Calculated properties

According to HISS+SOC, the (110) surface of Ba4P2O [Cmce] (13.0 Å film) has a theoretical band-gap energy of 1.51 eV.

At the HSE06 level, tin replacing arsenic (site 1 of 3) in As3 Br1 O6 Pb2 [P21/m, no. 11] (1 in 12) (remark: doubtful: differences from other cells or methods may come from unequal k-meshes, smearings or other settings) shows a largest local spin magnetic moment μ_spin of 0.142 μB.